Computed values

| crystal | space group | lab value | functional | lattice parameter a [angstrom] |
|---|---|---|---|---|
| HfRh3 | Pm-3m | a = 3.911 Å (Cu3Au type) | DFT-PBEsol | 3.895 |